Computed values

Formula, Space group, Case, Functional, Remark, Result
As2B4PSb, R3m, -, optB88-vdW, -, theoretical maximum gap around the Fermi energy 0.647 eV; theoretical HOMO-LUMO energy gap ΔEHL 0.647 eV
IrSiTi, P-62m, -, r2SCAN, -, mass density 10.25 g/cm³; mean NN distance 2.492 Å; cell parameter a 6.282 Å; c-axis lattice parameter 3.813 Å; average distance between Si and its 9 nearest neighbours 2.567 Å
CrPPd, P-62m, "(10-10) face, film 21.9 angstroms in thickness", HSE06, -, electronic DOS in a window of about ±0.2 eV centered on the Fermi energy 0.172 states/eV per atom; spin polarisation in the vicinity of the Fermi level 7.10 %; maximum local spin moment 3.579 Bohr magnetons
Pd5Sr4Zn3, P-6m2, "Hg atom occupying a Zn lattice site (Hg_Zn) (site 2 of 2), 1/9 substitution", PBEsol, -, electronic DOS in a window of about ±0.4 eV centered on the Fermi energy 0.374 states/eV per atom
Pd3Te2, R32, "(0001) face, film 7.9 angstroms in thickness", HISS, doubtful: it includes the strain energy of another functional's geometry, surface energy per unit area 1.1 J/m²
NiAl6, R-3, "(10-11) surface, 13.8 Å film", r²SCAN+rVV10, -, electronic DOS in a window of about ±0.2 eV centered on the Fermi energy 0.362 states/eV per atom
GeWZr, Pnma, "(001) face, film 12.4 angstroms in thickness", HSEsol+SOC, -, work function Φ 4.3 eV
STeW, -, "Sb atom occupying a Te lattice site (Sb_Te) in a sheet, 1/12 substitution", PET-OMat-S (machine-learned potential), -, ΔE_sub 0.7 eV
CaI6KSb, P312, "(11-20) face, film 3.9 angstroms in thickness", HSE06, -, theoretical band gap 2.5 eV
Co2PtW, I-4m2, -, SevenNet-l3i5 (machine-learned potential), -, formation energy -0.2 eV/atom
Y3Ru3Ga8, C2/m, "Sc substituting for Y (16-fold site), 1 in 6", HSE06, -, electronic DOS in a window of about ±0.4 eV centered on the Fermi energy 0.384 states/eV per atom
Fe6Ga, R-3m, -, HSE06, doubtful: it includes the strain energy of another functional's geometry, formation energy -0.1 eV/atom